{"compound": "CuAlO(AsO4)", "space_group": "P21/c", "system": "calculated at 300 K", "method": "r2SCAN meta-GGA", "phonon frequency at 50% of cumulative κ_lat (grain size 100 nm) [cm-1]": 69, "phonon frequency at 90% of cumulative κ_lat (grain size 100 nm) [cm-1]": 235}
{"compound": "Ba4YMn3O12", "space_group": "R-3m", "system": "calculated at 600 K", "method": "r²SCAN+U", "phonon frequency at 50% of cumulative κ_lat (grain size 100 nm) [cm-1]": 66, "phonon frequency at 90% of cumulative κ_lat (grain size 100 nm) [cm-1]": 254}
{"compound": "Rb2NaAl3F12", "space_group": "P21/m", "system": "at 300 K", "method": "r2SCAN meta-GGA", "phonon frequency at 50% of cumulative κ_lat (grain size 100 nm) [cm-1]": 168, "phonon frequency at 90% of cumulative κ_lat (grain size 100 nm) [cm-1]": 541}
{"compound": "CaZnSi2N4", "space_group": "I-4", "system": "calculated at 300 K", "method": "r2SCAN meta-GGA", "phonon frequency at 50% of cumulative κ_lat (grain size 100 nm) [cm-1]": 95, "phonon frequency at 90% of cumulative κ_lat (grain size 100 nm) [cm-1]": 407}